First-principles data

Ca<sub>3</sub>ZnIn<sub>4</sub>N<sub>4</sub> (I4mm, No. 107)
functional: GAM
calculated band gap E<sub>g</sub>: 0.00 eV

Fe<sub>3</sub>SnGe, (10-11) film, thickness: approx. 8 Å, indexing: ordered cell, substitution: Os for outermost Fe
functional: hybrid DFT (HSE06)
calculated band gap E<sub>g</sub>: 0.00 eV

UOS (P4/nmm), (100) surface, 5.6 Å film
functional: DFT (PBEsol)
remark: doubtful
calculated band gap E<sub>g</sub>: 0.00 eV

NbV<sub>6</sub>Mo<sub>2</sub>, (001) film, thickness: approx. 9 Å, indexing: ordered cell, substitution: Cr for outermost V
functional: hybrid DFT (HSE06)
calculated band gap E<sub>g</sub>: 0.00 eV

Sc4TiIr5 (P4/mmm)
functional: HSEsol
calculated band gap E<sub>g</sub>: 0.00 eV

Nb<sub>6</sub>Mo<sub>5</sub>Rh (Immm, No. 71), (001) slab, 20.3 Å thick film
functional: HSE12
calculated band gap E<sub>g</sub>: 0.00 eV

VPd<sub>2</sub>Cu, (110) film, slab thickness of about 8 Å
functional: hybrid DFT (HSE06)
calculated band gap E<sub>g</sub>: 0.00 eV

Mg2HfZr3In2 (Fmmm)
functional: hybrid DFT (HSE06)
calculated band gap E<sub>g</sub>: 0.00 eV

La<sub>4</sub>Bi<sub>2</sub>AsN<sub>2</sub> (C2/m, No. 12)
functional: BEEF-vdW
calculated band gap E<sub>g</sub>: 0.00 eV

VRuNiGa (I-4m2, No. 119), (100) slab, 5.7 Å thick film
functional: hybrid DFT (HSE06)
calculated band gap E<sub>g</sub>: 0.00 eV

CoNi<sub>2</sub>Al<sub>4</sub> (R-3m, No. 166), (0001) slab, 19.4 Å thick film
functional: hybrid DFT (HSE06)
calculated band gap E<sub>g</sub>: 0.00 eV

BaSr<sub>4</sub>SnS<sub>6</sub> (C2/m, No. 12)
functional: hybrid DFT (HSE06)
calculated band gap E<sub>g</sub>: 2.68 eV